Within r²SCAN, Cl in the Mo Σ17 (530)[001] symmetric tilt GB (bcc) (Mo-site substitution at the site of greatest compression, GB area per solute 0.87 nm²) (remark: this method missed its lab check) is found to have a ΔE_seg (bulk Mo substitutional reference, negative = exothermic segregation) of -1.61 eV.